Calculations on cleavage of the Ga–O bond by the oxygen atom of NH₂OH in a Ga(OH)₂(H₂O)-OGa(OH)₂(H₂O) cluster representing Ga₂O₃ in water (3 extra explicit H2O, [etchant] = 1 M, incoming ligand coordinates to the metal first) with ωB97M-V/SMD//B3LYP-D4 (remark: this method missed its lab check; includes the metal's uptake of water; the metal may hold too few waters; forms with a further bridge, which can be much lower, were left out) yield a free energy of the product complex with respect to the isolated reactants at 25 °C of 7.4 kJ mol⁻¹.

With LC-ωPBE-D3(BJ)/SMD//B3LYP-D4, we obtain for the aqueous oxidation of the Si-Si bond of SiH2-SiH2 in the ring SiH2(SiH2)3 (a cluster model of amorphous silicon) by HO2⁻ (3 further explicit waters, etchant at 1 mol/L, multistep oxidation) (remark: this method missed its lab check) a free energy of the product complex with respect to the isolated reactants at 25 °C of -533.6 kJ mol⁻¹.

Calculations on the aqueous reaction Si(OH)₃-N(SiH₃)₂ + H₂PO₄⁻ (Si–N scission, SiN_x cluster model) (with 3 extra explicit water molecules and 1 M etchant, via an associative route) with LC-ωPBE-D3(BJ)/SMD//B3LYP-D4 (remark: this method missed its lab check) yield a free energy of the product complex with respect to the isolated reactants at 25 °C of -16.3 kJ mol⁻¹.

Calculations on H₃PO₄-mediated Si–N bond scission in the SiCN model cluster Si(CH₃)₂(NH₂)-NHSiH₃ in water (with 3 extra explicit water molecules and 1 M etchant, via an associative route) with ωB97M-V/C-PCM//B3LYP-D4 (remark: this method missed its lab check) yield a free energy of the product complex with respect to the isolated reactants at 25 °C of -25.8 kJ mol⁻¹.

Calculations on the aqueous cleavage of the Si-O bond of Si(OH)3-OZr(OH)3 (a cluster model of a silicate of Zr) by HF with H3O⁺ (3 further explicit waters, etchant at 1 mol/L, its parts already together, associative path) with ωB97M-V/C-PCM//B3LYP-D4 (remark: this method missed its lab check; includes the metal's uptake of water; the metal may hold too few waters; forms with a further bridge, which can be much lower, were left out) yield a free energy of the product complex with respect to the isolated reactants at 25 °C of -95.0 kJ mol⁻¹.

With r2SCAN-D4/SMD//B3LYP-D4, we obtain for neutral Si–N hydrolysis of Si(NH₂)₂F-NHSiH₃ (Si3N4 cluster model) in water (1 further explicit water, in pure water, associative path) (remark: this method missed its lab check) a free energy of the product complex with respect to the isolated reactants at 25 °C of -62.8 kJ mol⁻¹.

Calculations on HF-mediated Si–C bond scission in the SiCN model cluster Si(NH₂)₃-CH₂SiH₃ in water (with 3 extra explicit water molecules and 1 M etchant, via an associative route) with PBE0-D3(BJ)/SMD//B3LYP-D4 (remark: this method missed its lab check) yield a free energy of the product complex with respect to the isolated reactants at 25 °C of -122.9 kJ mol⁻¹.

With LC-ωPBE-D3(BJ)/SMD//B3LYP-D4, we obtain for the aqueous cleavage of the Si-N bond of Si(OH)3-N(SiH3)2 (a cluster model of silicon nitride) by F⁻ with NH4⁺ (3 further explicit waters, etchant at 1 mol/L, its parts already together, associative path) (remark: this method missed its lab check) a free energy of the product complex with respect to the isolated reactants at 25 °C of 7.1 kJ mol⁻¹.

With DLPNO-CCSD(T)/CBS//B3LYP-D4 plus ωB97M-V/SMD solvation, we obtain for Si-Si bond cleavage in Si(OH)₃-SiH₂OH (a cluster model of silicon) by HF₂⁻ in aqueous solution (with 3 extra explicit water molecules and 1 M etchant, via an associative route) (remark: this method missed its lab check) a free energy of the product complex with respect to the isolated reactants at 25 °C of -131.2 kJ mol⁻¹.

Calculations on aqueous-phase rupture of the Si–O linkage by H₃PO₄ in aluminum silicate modeled as the cluster Si(OH)₃-OAl(OH)₂(H₂O) (with 3 extra explicit water molecules and 1 M etchant, via an associative route) with PBE0-D3(BJ)/SMD//B3LYP-D4 (remark: this method missed its lab check; includes the metal's uptake of water; the metal may hold too few waters; forms with a further bridge, which can be much lower, were left out) yield a free energy of the product complex with respect to the isolated reactants at 25 °C of -19.7 kJ mol⁻¹.

Calculations on water-induced Si–F scission in Si(OH)₂F-F under aqueous conditions (+3 explicit H2O, pure H2O, associative) with ωB97M-V/SMD//B3LYP-D4 (remark: this method missed its lab check) yield a free energy of the product complex with respect to the isolated reactants at 25 °C of 21.1 kJ mol⁻¹.

Calculations on nucleophilic cleavage of the Ge–H bond in Ge(GeH₃)(OH)₂–H (a cluster model for Ge) by the F⁻ anion in aqueous media (with 3 extra explicit water molecules and 1 M etchant, via an associative route) with LC-ωPBE-D3(BJ)/SMD//B3LYP-D4 (remark: this method missed its lab check) yield a free energy of the product complex with respect to the isolated reactants at 25 °C of 20.5 kJ mol⁻¹.

Calculations on the aqueous hydrolysis of the silicon model compound Si(OH)₃-SiH₂OH at the Si-Si bond (+3 explicit H2O, pure H2O, associative) with ωB97M-V/C-PCM//B3LYP-D4 (remark: this method missed its lab check) yield a free energy of the product complex with respect to the isolated reactants at 25 °C of -118.5 kJ mol⁻¹.

With ωB97M-V/C-PCM//B3LYP-D4, we obtain for the aqueous cleavage of the Si-Ge bond of Si(GeH3)(OH)2-GeH3 (a cluster model of SiGe) by HF with acetic acid (3 further explicit waters, etchant at 1 mol/L, its parts already together, associative path) (remark: this method missed its lab check) a free energy of the product complex with respect to the isolated reactants at 25 °C of -91.2 kJ mol⁻¹.

With ωB97M-V/SMD//B3LYP-D4, we obtain for HF-mediated Ga–As bond scission in the GaAs model cluster Ga(OH)₂(H₂O)-AsH₂ in water (3 extra explicit H2O, [etchant] = 1 M, incoming ligand coordinates to the metal first) (remark: this method missed its lab check; includes the metal's uptake of water; the metal may hold too few waters) a free energy of the product complex with respect to the isolated reactants at 25 °C of -11.9 kJ mol⁻¹.

With ωB97M-V/C-PCM//B3LYP-D4, we obtain for the aqueous cleavage of the Si-Si bond of Si(SiH3)(OH)2-SiH3 (a cluster model of silicon) by F⁻ with NH4⁺ (3 further explicit waters, etchant at 1 mol/L, its parts already together, associative path) (remark: this method missed its lab check) a free energy of the product complex with respect to the isolated reactants at 25 °C of -94.0 kJ mol⁻¹.

With LC-ωPBE-D3(BJ)/SMD//B3LYP-D4, we obtain for the aqueous cleavage of the Si-O bond of Si(OSiH3)F2-OSiH3 (a cluster model of SiO2) by water (helped by H2PO4⁻) (3 further explicit waters, etchant at 1 mol/L, associative path) (remark: this method missed its lab check) a free energy of the product complex with respect to the isolated reactants at 25 °C of 23.1 kJ mol⁻¹.

With PBE0-D3(BJ)/SMD//B3LYP-D4, we obtain for the aqueous cleavage of the Si-O bond of SiF3-OSi(OH)F2 (a cluster model of SiO2) by HF2⁻ (3 further explicit waters, etchant at 1 mol/L, associative path) (remark: this method missed its lab check) a free energy of the product complex with respect to the isolated reactants at 25 °C of -52.7 kJ mol⁻¹.

With PBE0-D3(BJ)/SMD//B3LYP-D4, we obtain for the wet-etch step in which H₃PO₄ and H₃O⁺ in water jointly break the Si-O bond of the SiO₂ cluster model Si(OH)₂F-OSi(OH)₃ (with 3 extra water molecules treated explicitly, 1 mol L⁻¹ preassembled etchant, via an associative pathway) (remark: this method missed its lab check) a free energy of the product complex with respect to the isolated reactants at 25 °C of 19.0 kJ mol⁻¹.

Calculations on the combined attack of H₃PO₄(aq) and H₃O⁺(aq) that cleaves the Si–N bond in silicon nitride modeled as the cluster Si(NH₂)₃-NHSiH₃ (with 3 extra water molecules treated explicitly, 1 mol L⁻¹ preassembled etchant, via an associative pathway) with ωB97M-V/SMD//B3LYP-D4 (remark: this method missed its lab check) yield a free energy of the product complex with respect to the isolated reactants at 25 °C of -127.9 kJ mol⁻¹.

Calculations on the aqueous cleavage of the Si-Ge bond of SiH2F-GeH3 (a cluster model of SiGe) by HF (3 further explicit waters, etchant at 1 mol/L, associative path) with ωB97M-V/SMD//B3LYP-D4 (remark: this method missed its lab check) yield a free energy of the product complex with respect to the isolated reactants at 25 °C of -78.9 kJ mol⁻¹.

Calculations on the aqueous cleavage of the Si-Si bond of SiH3-SiH3 (a cluster model of silicon) by OH⁻ with N(CH3)4⁺ (with 3 extra water molecules treated explicitly, 1 mol L⁻¹ preassembled etchant, via an associative pathway) with r2SCAN-D4/SMD//B3LYP-D4 (remark: this method missed its lab check) yield a free energy of the product complex with respect to the isolated reactants at 25 °C of -73.7 kJ mol⁻¹.

Calculations on the aqueous cleavage of the Si-O bond of Si(OPO(OH)2)(OSiH3)2-OSiH3 (a cluster model of SiO2) by acid hydrolysis with H3O⁺ (with 3 extra explicit water molecules and 1 M etchant, via an associative route) with PBE0-D3(BJ)/SMD//B3LYP-D4 (remark: this method missed its lab check; probably too high, as the hydronium must stay beside the bond) yield a free energy of the product complex with respect to the isolated reactants at 25 °C of 19.1 kJ mol⁻¹.

With ωB97M-V/C-PCM//B3LYP-D4, we obtain for the aqueous cleavage of the Si-Si bond of SiH-Si at a corner of a ten-atom cage cut from silicon and capped with H, as on a (111) face (a cluster model of silicon) by F⁻ (3 further explicit waters, etchant at 1 mol/L, associative path) (remark: this method missed its lab check) a free energy of the product complex with respect to the isolated reactants at 25 °C of -6.6 kJ mol⁻¹.